Computed values

Q: What does ωB97X-D3(BJ) give for the product complex of the gas-phase ligand exchange Ti(N(CH3)2)2Cl2 + Si2H6 → TiH(N(CH3)2)Cl2 + CH3N(CH3)SiH2SiH3 (S = 0)?
A: The d(Ti–N) for the bond broken by the reaction is 2.33 Å, the Mayer bond index of the Ti-N bond that the reaction cleaves is 0.32, the d(Si–H) for the bond broken by the reaction is 2.99 Å, the Mayer bond index of the Si-H bond that the reaction cleaves is 0.00, the r(Ti–H) for the bond made in the reaction is 1.68 Å and the Mayer bond order of the new Ti–H bond made by the reaction is 0.87.

Q: What does ωB97X-D3(BJ) give for the product complex of the gas-phase reaction Ti(N(CH3)2)4 + SiH3NHSiH3 → Ti(N(SiH3)2)(N(CH3)2)3 + HN(CH3)2 (singlet; second reactant: a molecular model of an imide bridge; surface modeled: silicon nitride)?
A: The d(Ti–N) for the bond broken by the reaction is 2.42 Å, the Mayer bond index of the Ti-N bond that the reaction cleaves is 0.31, the d(H–N) for the bond broken by the reaction is 3.02 Å, the Mayer bond index of the H-N bond that the reaction cleaves is 0.00, the r(Ti–N) for the bond made in the reaction is 1.98 Å and the Mayer bond order of the new Ti–N bond made by the reaction is 0.82.